compound & symmetry & method & remark & mixing energy relative to Y$_3$Sb$_2$Se and Y$_3$As$_2$Se in the Immm structure [meV/atom] \\
\hline
Y3SbAsSe & C2 & optB88-vdW & doubtful: it includes the strain energy of another functional's geometry & 15.71 \\